First-principles data

Task: estimate the DFT-PBEsol result for Co diffusion along the Σ17 (410)[001] symmetric tilt grain boundary in fcc Cu (remark: the same calculation in r2SCAN missed its lab check; may depend on the cell's width).
Answer: migration barrier of the Co interstitial or interstitialcy (along [1-40]) 1.39 eV

Q: What does DFT-r2SCAN give for an additional Cl atom in a-W₂N (in one cell, at the most stable site, with nearby atoms W 2.54, W 2.56, W 2.63, N 2.79, N 2.82, W 3.00, W 3.13, W 3.17 Å away, without zero-point energy) (remark: not checked against measurements; the glass itself settled at a site, which makes this unsure; a cell of the glass isn't fully settled; a most stable site has a host atom moved to another place, and a lower one may have been missed; a learned potential made the glass)?
A: The solution energy at the most stable site (per atom, from Cl2 gas) is -0.48 eV.

Task: estimate the B3LYP-D4/C-PCM result for the fourth transition state in the aqueous cleavage of the Si-Si bond of Si(OSiH3)2(SiH3)-SiH3 (a cluster model of silicon under its native oxide) by F⁻ (3 further explicit waters, etchant at 1 mol/L, associative path; at this point: H transfer).
Answer: Si-Si distance (bond to the leaving group) 4.118 Å and magnitude of the imaginary frequency 762 cm-1

Q: What does HSE06 on r²SCAN geometries give for an O atom (bonded to 2 Ga and 1 Zn; 2.34 Å from the defect) at interstitial H (charge +1; as a hydroxyl; nearest metals Zn at 2.4 Å, Ga at 2.4 Å, Ga at 2.6 Å, Zn at 2.6 Å and Ga at 2.8 Å) in amorphous ternary oxide containing gallium and zinc in a mole ratio of 2 to 1 (remark: such values missed their lab check; a learned potential made the glass; includes a lasting rearrangement of the glass)?
A: The quadrupole coupling C_Q of ¹⁷O is 6.12 MHz.

Q: What does ωB97M-V/SMD//B3LYP-D4 give for Si-Si bond cleavage in Si(OH)₃-Si(SiH₃)₃ (a cluster model of silicon) by OH⁻ in aqueous solution (extra explicit waters: 3, etchant: 1 M, mechanism: associative) (remark: this method missed its lab check)?
A: The electronic energy of the reactant complex relative to the separated reactants is -103.9 kJ/mol, the electronic energy of the first transition state relative to the separated reactants (Si-O forms and H transfer) is -46.5 kJ/mol, the electronic energy of the first intermediate relative to the separated reactants (adduct) is -80.4 kJ/mol, the electronic energy of the second transition state relative to the separated reactants (Si-Si breaks) is -84.0 kJ/mol, the electronic energy of the second intermediate relative to the separated reactants (with the bond broken and a new group on the center) is -140.3 kJ/mol and the electronic energy of the third transition state relative to the separated reactants (H transfer) is -100.6 kJ/mol.

Task: estimate the DFT-r2SCAN result for interstitial H near the interface of Si3N4 on Si(111) (1.3 Å into the amorphous Si3N4 from interface 2, bonded to 1 N at charge +1, bonded to 1 N at charge -1) (remark: one site in one model; shallow levels aren't counted; its rebonding leaves an atom further out short of a bond; the H stays a proton, with its electrons on the stack's own atoms).
Answer: stable charge with the Fermi level at the VBM of Si 1 e and stable charge with the Fermi level at the CBM of Si -1 e

Task: estimate the r²SCAN+rVV10 result for the etch step (*Ge)2(*GeH)GeH + H(g) → (*Ge)(*GeH)GeH2 + *Ge• (H• breaking the Ge-Ge back bond) on Ge(100)(2×1)-H, one H atop each dimer atom (in-plane supercell area: 1.28 nm2).
Answer: length of the new Ge-H bond in the product 1.53 Å

Task: estimate the r²SCAN+rVV10 result for one Kr atom in a-MgAl₂O₄ (site of lowest insertion energy in one supercell, nearest atom of the unperturbed glass 0.26 Å from its center, tightest contact Kr–Mg 2.60 Å, thermal motion neglected) (remark: a learned potential made the glass; bonds of the glass change).
Answer: Bader charge of Kr -0.06 e, largest displacement of an atom of the glass 2.63 Å, strain energy of the glass 1.46 eV and strain energy that stays once the gas is removed 1.00 eV